At the r²SCAN level, the intrinsic Frank partial in cubic silicon carbide (F-43m) (Burgers vector 1/3⟨111⟩, line along ⟨110⟩, fault plane (111), lowest core structure found, dipole array with cores 13 Å apart) (remark: not checked against measurements; the cell has little or no gap, so it may not be converged; a split core, whose energy depends on the cell) shows an E_core (r_c = b, mean of C and Si cores) of 1.902 eV/Å and an average line energy of the C- and Si-terminated dislocation cores, sum of core, elastic strain and fault terms of 2.354 eV/Å.

At the r²SCAN level, the threading dislocation of pure edge character (Burgers vector a) in hexagonal aluminum nitride (P6₃mc) (Burgers vector 1/3⟨11-20⟩, line along [0001], glide plane (1-100), core structure: 4 ring, dipole array with cores 18 Å apart) (remark: not checked against measurements; depends a little on where the elastic correction puts the line) shows a core energy for a core radius of one Burgers vector of 1.223 eV/Å.

According to r²SCAN, 30° Shockley partials in cubic boron arsenide (F-43m) (Burgers vector 1/6⟨112⟩, line along ⟨110⟩, glide plane (111), core structure: shuffle set, without the glide set's core column, dipole array with cores 16 Å apart) (remark: not checked against measurements) has an E_core (r_c = b, mean of As and B cores) of 0.823 eV/Å, an average line energy of the As- and B-terminated dislocation cores, sum of core, elastic strain and fault terms of 1.307 eV/Å, a prelogarithmic energy factor of 0.262 eV/Å and an average excess volume per unit length of the As-core and B-core dislocations of 3.2 Å³/Å.

According to r²SCAN, the 90° Shockley partial in InAs (F-43m) (Burgers vector 1/6⟨112⟩, line along ⟨110⟩, glide plane (111), core structure: glide set, with the single-period reconstruction, dipole array with cores 21 Å apart) (remark: not checked against measurements; a filled level lies in the conduction band, which a lone core would probably empty) has an E_core (r_c = b, mean of As and In cores) of 0.189 eV/Å and an average line energy of the As- and In-terminated dislocation cores, sum of core, elastic strain and fault terms of 0.462 eV/Å.

At the r²SCAN level, the perfect dislocation of pure screw character in cubic gallium(III) arsenide (F-43m) (Burgers vector 1/2⟨110⟩, line along ⟨110⟩, core structure: shuffle set, in the middle of a six-membered ring, dipole array with cores 20 Å apart) (remark: not checked against measurements) shows a core energy for a core radius of one Burgers vector of 0.451 eV/Å, a line energy of the dislocation, sum of core energy and elastic strain energy of 0.838 eV/Å, a prelogarithmic energy factor of 0.358 eV/Å and a dislocation formation volume per unit length of 1.5 Å³/Å.

At the r²SCAN level, the full 60° dislocation in cubic silicon (Fd-3m) (Burgers vector 1/2⟨110⟩, line along ⟨110⟩, glide plane (111), core structure: glide set, with a 5/7 ring and its core atoms paired along the line, dipole array with cores 18 Å apart) (remark: not checked against measurements; depends a little on where the elastic correction puts the line) shows a core energy for a core radius of one Burgers vector of 0.240 eV/Å.

According to r²SCAN, the full 60° dislocation in cubic zinc(II) selenide (F-43m) (Burgers vector 1/2⟨110⟩, line along ⟨110⟩, glide plane (111), core structure: glide set, with a 5/7 ring and a single period, dipole array with cores 20 Å apart) (remark: not checked against measurements; depends a little on where the elastic correction puts the line) has an E_core (r_c = b, mean of Se and Zn cores) of 0.475 eV/Å.

According to PBEsol, the prismatic ⟨a⟩ edge dislocation in Ti (P63/mmc) (Burgers vector 1/3⟨11-20⟩, line along [0001], glide plane (1-100), dipole array with cores 23 Å apart) (remark: not checked against measurements; includes a splitting whose width the cell sets) has a core energy for a core radius of one Burgers vector of 0.298 eV/Å.

At the r²SCAN level, the non-dissociated basal ⟨a⟩ screw dislocation in hexagonal indium(III) nitride (P6₃mc) (Burgers vector 1/3⟨11-20⟩, line along ⟨11-20⟩, core structure: shuffle set, in the middle of a six-membered ring, dipole array with cores 17 Å apart) (remark: not checked against measurements; the cell has little or no gap, so it may not be converged) shows a core energy for a core radius of one Burgers vector of 0.524 eV/Å and a line energy of the dislocation, sum of core energy and elastic strain energy of 0.867 eV/Å.